DFT results

free-standing (100) slab of tetragonal (P42/nmc) ZrO₂ with 8 cation layers, indexed on a 3.6 × 3.6 × 5.2 Å cell, with 2 H2O taken up on each face per 37 Å² cell by r²SCAN+rVV10 (remark: not checked against measurements; sensitive to the arrangement of H; the k-mesh can miss a band edge) → electron affinity (from the bulk band edge, mean of both faces) 1.04 eV
free-standing (100) slab of tetragonal (P42/nmc) Hf₀.₅Zr₀.₅O₂ with 8 cation layers, indexed on a 3.6 × 3.6 × 5.2 Å cell, Hf and Zr in alternate planes, at +3% biaxial strain, bare by one-shot HSE06 on r²SCAN+rVV10 orbitals and geometries (remark: not checked against measurements; it may have no barrier to the lower form; only metastable; the k-mesh can miss a band edge) → electron affinity (from the bulk band edge, mean of both faces) 1.72 eV
unsupported 6-cation-layer HfO₂ (001) slab cleaved from the monoclinic P21/c phase, with 2 H2O taken up on each face per 26 Å² cell by one-shot HSE06 on r²SCAN+rVV10 orbitals and geometries (remark: not checked against measurements; sensitive to the arrangement of H; the k-mesh can miss a band edge) → electron affinity (from the bulk band edge, mean of both faces) 1.25 eV
a free-standing (001) film of 6 cation layers cut from anatase (I41/amd) TiO2, 2×2 cell, with 1 × (O replaced by 2 F) on each face per 57 Å² cell by r²SCAN+rVV10 (remark: not checked against measurements; the k-mesh can miss a band edge) → electron affinity (from the bulk band edge, mean of both faces) 5.45 eV